DFT results

Ir1 P1 Rh1 (F$\bar{4}$3m, No. 216) by r2SCAN => phonon-limited resistivity at 300 K along the best direction in r2SCAN 3.71 μΩ cm, ratio of the highest to the lowest resistivity by direction in r2SCAN 1, phonon-limited resistivity at 77 K by Ziman's formula in r2SCAN 0.53 μΩ cm, rise of the phonon-limited resistivity with temperature at 300 K in r2SCAN 0.38 % per K, Drude lifetime of the electrons at 300 K in r2SCAN 24.1 fs, plasma energy in r2SCAN 7.41 eV
Bi2 Os1 Sc6 (P$\bar{6}$2m, No. 189) by r2SCAN => phonon-limited resistivity at 300 K along the best direction in r2SCAN 233.62 μΩ cm